Simulation summary

Compound & Symmetry & System & Theory & Remark & Ionization potential [eV] \\
\hline
scandium sesquisulfide & P-3m1, #164 & 2D sheet, thickness of 2 layers & rev-vdW-DF2 & - & 7.05 \\
(11-20)-oriented LiNbO3-type magnesium metatitanate surface & R3c, #161 & film 7.6 angstroms in thickness & vdW-DF3-opt1 & - & 7.18 \\
(100)-oriented In4GaP4Sb surface & Imm2, #44 & film 6.3 angstroms in thickness & HSE12s+SOC & - & 4.85 \\
RbNaMgO2 & - & (001) slab, thickness: approx. 9 Å, indexing: ordered cell, substitution: K for outermost Rb & PBEsol & - & 3.72 \\
Mg2SeI2 & - & Te_Se center in a sheet, 1 of 7 replaced & r2SCAN & - & 6.46 \\
(010)-oriented magnesium telluride surface & Pmmn, #59 & film 14.0 angstroms in thickness & LAK & - & 6.00 \\
(11-20)-oriented hexagonal lanthanum oxysulfide surface & P-3m1, #164 & film 6.0 angstroms in thickness & LDA & - & 4.10 \\
thiodithiazyl dichloride & - & As_S center (site 3 of 3) in a sheet, 1 of 15 replaced & r2SCAN+D4 & doubtful & 5.76 \\
(10-10)-oriented CdSn3Se4 surface & R-3m, #166 & film 4.8 angstroms in thickness & HSE06 & - & 4.69 \\
(11-20)-oriented RbGeSbBr6 surface & P312, #149 & film 3.6 angstroms in thickness & sX-LDA & - & 6.68 \\
(11-20)-oriented MgTi3O6 surface & R-3, #148 & film 10.3 angstroms in thickness & PBEsol & - & 4.07 \\
Cs3K2AuAs2 & - & (11-20) film, about 9 Å thick (on the ordered crystal's own axes), with Cu for the outermost Au & HISS+SOC & doubtful: this k-mesh is coarse for a metal & 2.37 \\